monoclinic ordered WSe0.5S1.5 in #6 was studied in GW (G0W0@r2SCAN), where its calculated band gap equals 1.53 eV.
Within HSE06 hybrid DFT, orthorhombic VCdO3Cl in #62 is found to have a calculated band gap of 4.04 eV.
RbAu3S2 in P-3m1 was studied in r2SCAN+rVV10, where its calculated band gap equals 1.84 eV.
Within HSE06 hybrid DFT, cubic CoCaLiH6 in #216 is found to have a calculated band gap of 4.49 eV.
orthorhombic GaFeCaO4 in #63 was studied in HSE06 hybrid DFT, where its calculated band gap equals 4.14 eV.
Within HSE06 hybrid DFT, orthorhombic VAg2RbS4 in #40 is found to have a calculated band gap of 1.90 eV.
tetragonal Cd4PbO5 in #87 was studied in HSE06 hybrid DFT, where its calculated band gap equals 1.49 eV.
orthorhombic MnZn3S4 in #31 was studied in HSE06 hybrid DFT, where its calculated band gap equals 3.41 eV.
Within HSE06 hybrid DFT, hexagonal GaAgHf in #187 is found to have a calculated band gap of 0.00 eV.
Within HSE06 hybrid DFT, OsSe2 in Pa-3 is found to have a calculated band gap of 0.52 eV.
Rb2HgSnSe4 in I-42m was studied in r2SCAN+rVV10, where its calculated band gap equals 1.94 eV.
Within HSE06 hybrid DFT, monoclinic C14H12Br2N2Pb in #15 is found to have a calculated band gap of 3.15 eV.